{"formula": "ScTiSbO6", "sg": "P-31c", "case": "antisite Ti on the Sb sublattice (TiSb), growth conditions giving the lowest defect formation energy", "xc": "r2SCAN with HSE06 band edges", "E_form at the VBM (q = 0) [eV]": 1.36, "E_form at the VBM (q = -1) [eV]": 2.23}
{"formula": "Li4TaNb3O12", "sg": "R3", "case": "F substituting for O (FO), Wyckoff position 9b at (0.01, 0.38, 0.47), most favourable chemical potential limit for the defect", "xc": "r2SCAN with HSE06 band edges", "remark": "further charges may be stable", "defect formation energy E^f for a mid-gap Fermi level [eV]": -1.06}